| Formula | Case | Theory | Remark | Thermochemical threshold energy at 0 K [eV] |
|---|---|---|---|---|
| reaction InClBr<sub>2</sub>(g) + e⁻ → InBr<sub>2</sub>⁺(g) + Cl⁻(g) + e⁻ | - | ωB97M-V//ωB97X-D3(BJ) | not checked against measurements | 7.87 |
| gas-phase dissociative electron attachment e⁻ + NEtMe2 → NMe2⁻ + C2H5 | parent molecule: ethyldimethylamine | ωB97M-V//ωB97X-D3(BJ) | not checked against measurements | 2.79 |
| gas-phase dissociative ionization e⁻ + NbEtF4 → NbEtF3⁺ + F + 2 e⁻ | - | r²SCAN-D4//ωB97X-D3(BJ) | not checked against measurements | 12.68 |
| gas-phase DEA pathway of SbH<sub>2</sub>(SH) with SbH<sub>2</sub>⁻ as the ionic fragment and SH as the neutral fragment | - | CCSD(T)//ωB97X-D3(BJ) | not checked against measurements | 1.13 |
| gas-phase dissociative electron attachment e⁻ + SiF3(StBu) → SiF2(StBu)⁻ + F | - | r²SCAN-D4//ωB97X-D3(BJ) | not checked against measurements | 4.72 |
| process WF<sub>3</sub>Cl<sub>3</sub>(g) + e⁻ → WF<sub>3</sub>Cl<sub>2</sub>(g) + Cl⁺(g) + 2e⁻ | - | r²SCAN-D4//ωB97X-D3(BJ) | not checked against measurements | 16.05 |
| gas-phase dissociative electron attachment e⁻ + SeCl(NEtMe) → Se(NEtMe)⁻ + Cl | - | ωB97M-V//ωB97X-D3(BJ) | not checked against measurements | 1.11 |
| dissociative electron attachment to gas-phase MoO<sub>2</sub>HCl yielding O⁻ and Mo(O)HCl | - | CCSD(T)//ωB97X-D3(BJ) | not checked against measurements; some of this molecule's thresholds have a large triples correction | 5.01 |